Simulation summary

- Sr3Al2O6 (space group R-3m): r²SCAN K0 104 GPa
- GaCu2Sc3 (space group P-3m1, no. 164): r²SCAN K0 92 GPa
- Ga4SrLi (space group P-6m2, no. 187): r²SCAN K0 49 GPa
- Co2SrGe2 (space group I4/mmm, no. 139): LDA K0 96 GPa
- In6Se7 (space group P2_1/m, no. 11): r²SCAN K0 38 GPa
- Sn3Zr5 (space group P6_3/mcm, no. 193): r2SCAN+rVV10 K0 114 GPa
- SrAl9ZrO18B (space group P6_3/m, no. 176): r²SCAN K0 209 GPa
- Bi2FeO6 (space group C2/c): r²SCAN K0 63 GPa